{"formula": "BeCd3Se4", "sg": "I-42m", "xc": "r²SCAN", "electronic dielectric constant": 6.34, "lowest zone-center optical phonon frequency [1/cm]": 50, "ω_max(Γ) with LO–TO splitting [1/cm]": 461, "average polar-mode frequency ⟨ω⟩ [1/cm]": 146}
{"formula": "Dy2Se3O12", "sg": "Pbcn", "xc": "HSE06", "electronic dielectric constant": 2.43, "lowest zone-center optical phonon frequency [1/cm]": -21, "ω_max(Γ) with LO–TO splitting [1/cm]": 1040}
{"formula": "Cs2Ti5O11", "sg": "C2/m", "xc": "r2SCANh", "electronic dielectric constant": 3.87, "lowest zone-center optical phonon frequency [1/cm]": 26, "ω_max(Γ) with LO–TO splitting [1/cm]": 993}
{"formula": "CdCaO2", "sg": "Pmma", "xc": "HSE06", "electronic dielectric constant": 3.60, "lowest zone-center optical phonon frequency [1/cm]": 50, "ω_max(Γ) with LO–TO splitting [1/cm]": 547}
{"formula": "Li2CdGeO4", "sg": "Pmn21", "xc": "r²SCAN", "electronic dielectric constant": 3.29, "lowest zone-center optical phonon frequency [1/cm]": 72, "ω_max(Γ) with LO–TO splitting [1/cm]": 802, "inverse effective dielectric constant (1/ε∞ − 1/ε_0)": 0.16484}
{"formula": "CsAgN2O6", "sg": "C2/m", "xc": "r2SCANh", "electronic dielectric constant": 2.51, "lowest zone-center optical phonon frequency [1/cm]": 28, "ω_max(Γ) with LO–TO splitting [1/cm]": 1554}
{"formula": "AgNa2P", "sg": "Cmcm", "xc": "r²SCAN", "electronic dielectric constant": 8.87}
{"formula": "AlGd3O6", "sg": "Cmc2_1", "xc": "HSE06, on the structure from r2SCAN+rVV10", "electronic dielectric constant": 3.69}
{"formula": "MgBeGe2P4", "sg": "I-4", "xc": "B3LYP", "electronic dielectric constant": 8.72, "lowest zone-center optical phonon frequency [1/cm]": 134, "ω_max(Γ) with LO–TO splitting [1/cm]": 519}
{"formula": "AlCdAgTe3", "sg": "Cc", "xc": "r2SCANh", "electronic dielectric constant": 7.19, "lowest zone-center optical phonon frequency [1/cm]": 28, "ω_max(Γ) with LO–TO splitting [1/cm]": 344}
{"formula": "CrTbO4", "sg": "I4_1/amd", "xc": "HSE06", "electronic dielectric constant": 4.02, "lowest zone-center optical phonon frequency [1/cm]": 101, "ω_max(Γ) with LO–TO splitting [1/cm]": 962, "static birefringence": 1.21, "lowest IR-active phonon frequency [1/cm]": 112}
{"formula": "AgGdTe2", "sg": "P-42_1m", "xc": "PBEsol, on the structure from r2SCAN", "electronic dielectric constant": 12.47}
{"formula": "Ca2FeAlPO3", "sg": "P4/nmm", "xc": "PBEsol+U, on the structure from r2SCAN+U", "electronic dielectric constant": 9.89}
{"formula": "V2MnAg2O7", "sg": "P-42_1m", "xc": "HSE06, on the structure from r2SCAN+U", "electronic dielectric constant": 3.65}
{"formula": "AlZn2CuS4", "sg": "I-42m", "xc": "r2SCANh", "electronic dielectric constant": 5.38, "lowest zone-center optical phonon frequency [1/cm]": 87, "ω_max(Γ) with LO–TO splitting [1/cm]": 475}
{"formula": "V2As24O41", "sg": "P222", "xc": "r²SCAN", "electronic dielectric constant": 5.38, "minimum optical vibrational frequency [1/cm]": -282, "ω_max(Γ) with LO–TO splitting [1/cm]": 824}